First-principles data

PET-MAD-S 1.6 (machine-learned potential) run on SnAu2SrSe3S in P1 finished: Debye characteristic temperature from elastic data = 124.8 K
SevenNet-l3i5 (machine-learned potential) run on Al6In3BC2 in C2/m finished: Debye characteristic temperature from elastic data = 288.3 K
r2SCAN run on Fe2CoSi in I4/mmm (remark: doubtful) finished: Debye characteristic temperature from elastic data = 326.8 K
PBEsol run on Al2LiSc2 in P4/mbm finished: Debye characteristic temperature from elastic data = 445.4 K
PBEsol run on Rb2NaIrCl6 in P-3m1 finished: Debye characteristic temperature from elastic data = 146.3 K
r2SCAN run on CoTa2Si2 in Immm finished: Debye characteristic temperature from elastic data = 492.8 K
PET-OMat-S (machine-learned potential) run on Nb3TaAs4Se4 in C2 finished: Debye characteristic temperature from elastic data = 322.9 K
PBEsol run on GaCoRhMn in F-43m finished: Debye characteristic temperature from elastic data = 446.6 K
PBEsol run on CsAsS3 in Immm finished: Debye characteristic temperature from elastic data = 120.4 K
r2SCAN run on ZnTiHfN in Cmcm finished: Debye characteristic temperature from elastic data = 485.6 K
PBEsol+SOC run on Hf2ZrPt3Al3 in Amm2 finished: Debye characteristic temperature from elastic data = 263.8 K
r2SCAN run on PbSnBeMgP4 in I-4 finished: Debye characteristic temperature from elastic data = 335.5 K